Calculated properties

At the r2SCAN+rVV10 with HSE06 band edges level, H_i in rhombohedral ordered GeTe0.5Se0.5 (R3m) (in the growth that favours it most) shows a formation energy with Fermi level in mid gap of 0.68 eV.